Crystal & Functional & Remark & Result \\
\hline
hexagonal Pm(0001)/SiO$_2$(101) (P4$_1$2$_1$2) interface & r²SCAN+rVV10 & - & shortest distance across 2.37 Å; interface dipole -2.37 eV \\
β-Ga$_2$O$_3$(100) covered by NiZn & r²SCAN with HSE06 band edges & this method failed its lab check & electron barrier 0.26 eV; hole barrier 3.93 eV \\
C49 ZrSi$_2$(021)/tetragonal CuAl$_2$(110) interface & r²SCAN+rVV10 & - & work of separation 2.15 J/m²; shortest distance across 2.37 Å; contact potential 0.37 eV \\
P42/nmc HfO2(001) on P4mm BaTiO3(100) & r²SCAN+rVV10 & - & work of separation 1.60 J/m²; shortest distance across 1.92 Å; interface dipole 0.72 eV \\
Ni(111)/rock salt-type SrO(110) interface & r²SCAN+rVV10 with HSE06 band edges & - & electron barrier 1.98 eV \\
GaSb/Mg$_{0.6}$Ga$_{0.4}$O$_{1.2}$ interface & DFT-r2SCAN & a learned potential made the glass; this method failed its lab check & insulator density 3.887 g/cm³; insulator's optical permittivity 3.088 \\
P63/mmc Ta4AlC3(0001) on Pmn21 Cu2MgSiS4(010) & r²SCAN+rVV10 & this method failed a lab check: work of separation & work of separation 1.89 J/m² \\
monolayer WS2 on Pb(100) & r²SCAN+rVV10 & - & unrelaxed work of separation 0.346 J/m²; spacing 3.319 Å; work function of the contact 3.977 eV; change of vacuum level on adding the sheet 0.338 eV \\
P6/mmm ThNi2(10-10) on R-3m RbNdSe2(10-11) & r²SCAN+rVV10 & - & shortest distance across 2.33 Å; interface dipole 2.13 eV \\
fcc Ni(111)/α-GaGeTe(0001) Schottky contact & r²SCAN+rVV10 with HSE06 band edges & this method failed a lab check: a barrier's change between two metals on one substrate & electron barrier 0.44 eV; hole barrier 0.37 eV \\
Tl(0001)/ZrO$_2$(001) (baddeleyite type) interface & r²SCAN+rVV10 & - & spacing 2.29 Å \\
chalcopyrite-type CuPN$_2$(101)/cubic ZnSe$_2$(100) interface & r²SCAN+rVV10 & - & work of separation 1.33 J/m²; shortest distance across 1.92 Å; interface dipole -0.05 eV \\
tetragonal CuInS$_2$(103)/tetragonal CuGaS$_2$(103) heterojunction & r²SCAN+rVV10 with dielectric-dependent hybrid r²SCAN band edges & not checked against measurements & valence offset (film less substrate) 0.14 eV; conduction offset (film less substrate) -0.99 eV \\
tetragonal Ba$_2$ZrO$_4$(110)/monoclinic Ta$_2$O$_5$(100) heterojunction & r²SCAN+rVV10 with HSE06 band edges & - & valence offset (film less substrate) 0.59 eV; conduction offset (film less substrate) 0.51 eV \\
Ir(001)/ruthenium diboride-type OsB$_2$(110) interface & r²SCAN+rVV10 & - & work of separation 5.06 J/m²; work of adhesion (at most twice the metal's surface energy) 5.06 J/m²; contact angle 65 degrees; spacing 1.81 Å \\
Fe(110)/pseudobrookite-type Ta$_3$N$_5$(011) interface & r²SCAN+rVV10 with HSE06 band edges & - & electron barrier 0.26 eV \\
CoAl(110)/β-YF3-type YF$_3$(111) interface & r²SCAN+rVV10 & this method failed a lab check: a work of adhesion's change between two substrates & work of separation 0.68 J/m²; work of adhesion (at most twice the metal's surface energy) 0.68 J/m²; contact angle 138 degrees \\
HfO$_2$ with a Ba overlayer & DFT-r2SCAN & a learned potential made the glass & work function of the parted electrode 2.315 eV \\
cubic BP(100)/cubic Sc$_2$O$_3$(100) heterojunction & r²SCAN+rVV10 with HSE06 band edges & - & valence offset (film less substrate) 3.30 eV; conduction offset (film less substrate) -0.43 eV \\
tetragonal FePd(001)/monoclinic Ni$_3$Sn$_4$(100) interface & r²SCAN+rVV10 & - & work of separation 3.21 J/m²; shortest distance across 2.33 Å; contact potential 0.14 eV \\
tetragonal ZnSnAs$_2$(100)/monoclinic Al$_2$O$_3$(100) interface & r²SCAN+rVV10 & - & work of separation 0.34 J/m²; shortest distance across 2.19 Å; interface dipole 0.41 eV \\
Pnma YCuS2(100) on F-43m GaSb(100) & r²SCAN+rVV10 with HSE06 band edges & - & valence offset (film less substrate) -1.65 eV; conduction offset (film less substrate) 0.39 eV \\
Si(100) covered by TiSi, with segregated Ge & r²SCAN with HSE06 band edges & this method failed its lab check & electron barrier 0.48 eV; hole barrier 0.64 eV \\
GaAs$_{0.125}$P$_{0.4375}$Sb$_{0.4375}$/CdS heterojunction, coherently strained to (110)-oriented InP & HSE06 + spin-orbit coupling & - & hole barrier from the first layer into the second 1.689 eV; computed first layer's gap 0.840 eV; computed second layer's gap 2.087 eV \\
I-42d CdSiAs2(110) on P63mc CdS(10-10) & r²SCAN+rVV10 & - & work of separation 0.54 J/m²; shortest distance across 2.31 Å; interface dipole -0.22 eV \\
a-SiO$_2$/largely crystalline HfO$_2$ stack with a dipole layer of 75% Pb/25% Ce oxide & r²SCAN with HSE06's opening & a learned potential made the glass & computed slab gap 2.640 eV \\
diamond(100) covered by HfGe$_2$ & DFT-r2SCAN & - & interface energy 2.72 J/m² \\
TiAl(101)/matlockite-type LaOCl(001) interface & r²SCAN+rVV10 & - & spacing 2.07 Å \\
InAlAs$_2$(001) covered by VIr$_3$ & r²SCAN with HSE06 band edges & this method failed its lab check & electron barrier 0.55 eV; hole barrier 0.81 eV \\
Sb(0001)/TiO$_2$(110) (brookite type) interface & r²SCAN+rVV10 & this method failed a lab check: a work of adhesion's change between two substrates & work of separation 0.34 J/m²; work of adhesion (at most twice the metal's surface energy) 0.34 J/m²; contact angle 83 degrees \\
P-6m2 MoP(10-10) on F-43m BAs(110) & r²SCAN+rVV10 & - & shortest distance across 1.92 Å; interface dipole 0.34 eV \\
tetragonal AgInSe$_2$(110)/cubic InAs(110) heterojunction & r²SCAN+rVV10 with dielectric-dependent hybrid r²SCAN band edges & not checked against measurements & valence offset (film less substrate) -0.53 eV; conduction offset (film less substrate) 0.23 eV \\